Computed values

GFN1-xTB (tight binding) gives wurtzite GaN (P63mc) (+2% biaxial strain in the (0001) plane) an elastic strain energy of 6.682 meV atom⁻¹ and an avg. in-plane stress (+ = tension) of 3.985 GPa.
PET-OMAD-S (machine-learned potential) gives ZrSn$_3$S$_6$Te$_2$ (Cm) (under biaxial strain of +3.6% in the (001) plane) an elastic strain energy of 11.09 meV atom⁻¹ and an avg. in-plane stress (+ = tension) of 1.791 GPa.
PET-MAD-S 1.6 (machine-learned potential) gives SnGeSi$_2$O$_8$ (P1) (+1% biaxial strain in (001), no Poisson relaxation) an elastic strain energy of 0.333 meV atom⁻¹ and an avg. in-plane stress (+ = tension) of 0.345 GPa.
SevenNet-0 (machine-learned potential) gives phenacite-type germanium(IV) nitride (under biaxial strain of +2.4% in the (0001) plane) an elastic strain energy of 15.04 meV atom⁻¹ and an avg. in-plane stress (+ = tension) of 7.679 GPa.
Stillinger-Weber (force field) gives Zn$_4$Se$_2$STe (Pm) (under biaxial strain of -1.5% in the (010) plane) an elastic strain energy of 4.364 meV atom⁻¹ and an avg. in-plane stress (+ = tension) of -2.008 GPa.
MACE-MPA-0 (machine-learned potential) predicts that In$_3$AlN$_4$ (Pc) (under biaxial strain of +1% in the (001) plane) has an elastic strain energy of 2.115 meV atom⁻¹ and an avg. in-plane stress (+ = tension) of 2.312 GPa.
MACE-MPA-0 (machine-learned potential) gives Li$_2$PtPdZn$_4$ (R-3m) (-2% uniaxial strain parallel to [11-20]) an elastic strain energy of 0.260 meV atom⁻¹ and a longitudinal stress in uniaxial tension (+) or compression (−) of -0.126 GPa.
GFN1-xTB (tight binding) gives an ultrathin sheet of molybdenum diselenide (-1.2% in-plane uniaxial strain perpendicular to the shortest lattice vector) an elastic strain energy of 1.113 meV atom⁻¹ and a 2D uniaxial stress σ (positive in tension) of -0.924 N/m.
PET-MAD-S 1.6 (machine-learned potential) gives YSc$_4$N$_5$ (R-3m) (under biaxial strain of -0.8% in the (10-10) plane) an elastic strain energy of 2.105 meV atom⁻¹ and an avg. in-plane stress (+ = tension) of -3.608 GPa.
r2SCAN gives BST50 (Fm-3m) (under biaxial strain of +1% in the (001) plane) an elastic strain energy of 2.541 meV atom⁻¹ and an avg. in-plane stress (+ = tension) of 3.505 GPa.
PET-OMat-S (machine-learned potential) gives an ultrathin sheet of InGaSSe (uniaxial ε = -1% along the shortest lattice translation) an elastic strain energy of 0.566 meV atom⁻¹ and a 2D uniaxial stress σ (positive in tension) of -0.555 N/m.
MACE-MPA-0 (machine-learned potential) gives monoclinic Sr2HfRuO6 (C2/m) (-1% biaxial strain in the (100) plane) an elastic strain energy of 2.648 meV atom⁻¹ and an avg. in-plane stress (+ = tension) of -3.253 GPa.
SevenNet-0 (machine-learned potential) gives HfZrCSe (R3m) (+2.4% biaxial strain in (0001), no Poisson relaxation) an elastic strain energy of 17.42 meV atom⁻¹ and an avg. in-plane stress (+ = tension) of 6.761 GPa.
MACE-MPA-0 (machine-learned potential) predicts that BaSrZr$_2$O$_6$ (Pmm2) (-1.5% uniaxial strain parallel to [001]) has an elastic strain energy of 2.326 meV atom⁻¹ and a longitudinal stress in uniaxial tension (+) or compression (−) of -3.426 GPa.
MACE-MPA-0 (machine-learned potential) predicts that TiCr3Al2C2 (P3m1) (+3% uniaxial strain along [11-20]) has an elastic strain energy of 8.039 meV atom⁻¹ and a longitudinal stress in uniaxial tension (+) or compression (−) of 7.239 GPa.
PBE predicts that In$_5$S$_5$Cl (P2$_1$/m) (under biaxial strain of +2.25% in the (001) plane) has an elastic strain energy of 3.979 meV atom⁻¹ and an avg. in-plane stress (+ = tension) of 1.140 GPa.
MACE-MPA-0 (machine-learned potential) gives Ti2WMoSi4 (Pmm2) (-1.5% biaxial strain in the (001) plane) (remark: doubtful: it relaxed to a cell whose proportions differ from the given one's by over 8%) an elastic strain energy of 4.714 meV atom⁻¹ and an avg. in-plane stress (+ = tension) of -3.341 GPa.
PET-OMAD-S (machine-learned potential) gives NaLiS$_2$ (P6$_3$/mmc) (under biaxial strain of -1.5% in the (0001) plane) an elastic strain energy of 2.023 meV atom⁻¹ and an avg. in-plane stress (+ = tension) of -1.165 GPa.
SevenNet-0 (machine-learned potential) predicts that W$_2$MoCrN$_4$ (P-3m1) (-2% uniaxial strain parallel to [0001]) has an elastic strain energy of 7.014 meV atom⁻¹ and a longitudinal stress in uniaxial tension (+) or compression (−) of -10.70 GPa.
PBEsol gives RbMg$_2$AsSe (I-4m2) (-1.5% biaxial strain in (001), no Poisson relaxation) an elastic strain energy of 3.671 meV atom⁻¹ and an avg. in-plane stress (+ = tension) of -1.250 GPa.
PET-OMat-S (machine-learned potential) gives InGaP$_2$ (Cm) (under biaxial strain of -1% in the (001) plane) an elastic strain energy of 1.759 meV atom⁻¹ and an avg. in-plane stress (+ = tension) of -1.220 GPa.
rigid-ion Morse (force field) gives Mg3ZnO4 (Imm2) (+2% uniaxial strain along [100]) an elastic strain energy of 0.686 meV atom⁻¹ and a longitudinal stress in uniaxial tension (+) or compression (−) of 0.946 GPa.
rigid-ion Morse (force field) predicts that sillimanite (Al2SiO5) (Pnma) (-0.8% biaxial strain in the (100) plane) has an elastic strain energy of 1.311 meV atom⁻¹ and an avg. in-plane stress (+ = tension) of -2.632 GPa.
PBEsol predicts that potassium tetrasilicate (P-1) (-0.8% uniaxial strain parallel to [100]) has an elastic strain energy of 0.294 meV atom⁻¹ and a longitudinal stress in uniaxial tension (+) or compression (−) of -0.469 GPa.
optB88-vdW gives an ultrathin sheet of GeBi$_2$Se$_2$Te$_2$ (+2% in-plane uniaxial strain perpendicular to the shortest lattice vector) an elastic strain energy of 1.885 meV atom⁻¹ and a 2D uniaxial stress σ (positive in tension) of 1.332 N/m.
LDA gives HfZrO4 (Pc) (-2% uniaxial strain along [010]) an elastic strain energy of 4.031 meV atom⁻¹ and a longitudinal stress in uniaxial tension (+) or compression (−) of -5.884 GPa.
GFN1-xTB (tight binding) gives GeSi$_5$ (C2/m) (uniaxial strain ∥ [010]: +2%, transverse dimensions constant) an elastic strain energy of 4.023 meV atom⁻¹ and a longitudinal stress in uniaxial tension (+) or compression (−) of 2.779 GPa.
PBE+D3 gives arsenic pentafluoride (I4/m) (+1.6% biaxial strain in (001), no Poisson relaxation) (remark: doubtful: it relaxed to a cell whose proportions differ from the given one's by over 8%) an elastic strain energy of 1.536 meV atom⁻¹ and an avg. in-plane stress (+ = tension) of 0.971 GPa.
SevenNet-l3i5 (machine-learned potential) predicts that Sc$_2$GaAl$_3$N$_6$ (Cm) (uniaxial strain ∥ [001]: +2%, transverse dimensions constant) has an elastic strain energy of 3.889 meV atom⁻¹ and a longitudinal stress in uniaxial tension (+) or compression (−) of 5.110 GPa.
PBE predicts that CdHgSSe (Pmm2) (under biaxial strain of +1.2% in the (001) plane) has an elastic strain energy of 0.894 meV atom⁻¹ and an avg. in-plane stress (+ = tension) of 0.460 GPa.
PBE+D3(BJ) gives Bi2SbTe3 (P3m1) (+1% biaxial strain in the (0001) plane) an elastic strain energy of 1.331 meV atom⁻¹ and an avg. in-plane stress (+ = tension) of 0.646 GPa.
SevenNet-l3i5 (machine-learned potential) gives B2 ScRu (-3% uniaxial strain parallel to [110]) an elastic strain energy of 4.808 meV atom⁻¹ and a longitudinal stress in uniaxial tension (+) or compression (−) of -3.034 GPa.